otherwise clean Si(001)-2×1, strained by −1.5% in its plane, reaction H* + H* → H2(g) (recombinative desorption) at neighbouring atoms of two dimers in one row (Si-H and Si-H), 2.29 nm² cell; r2SCAN+rVV10 (remark: a state with two lone dangling bonds may have a lower, spin-polarized form); ZPE contribution to the reaction energy, taken to the separated products -0.16 eV